Calculated properties

When a surface Zr atom (bonded to 6 O, and to Cl of the adsorbate; 1.3 Å below the adsorbate-free surface's top heavy atom; one of 2 alike) beside intact adsorbed BCl3 on clean monoclinic ZrO2(-111) surface (surface coverage 0.75 nm⁻²) is calculated with r2SCAN ΔSCF on r2SCAN+rVV10 geometries (remark: its lab check passed, but had no case like this; its calibration, in a metal, may not carry over; less sure for a transition metal in a compound), the core-level Zr 3d5/2 binding energy (from the vacuum level of the adsorbate-free surface, calibrated to one measured line) is 186.80 eV.